Simulation summary

## isolated slab with 6 metal-atom layers built from bulk P21/c ZrO$_2$ in the (010) orientation, 2 × (O → NH) per face per cell, cell area 27 Å²
r2SCAN+rVV10 results
remark: not checked against measurements
surface stress along the cell's 5.13 Å edge (positive if tensile): -1.47 N/m
surface stress perpendicular to the cell's 5.13 Å edge (positive if tensile): 1.90 N/m
magnitude of the shear surface stress along the cell's 5.13 Å edge: 1.26 N/m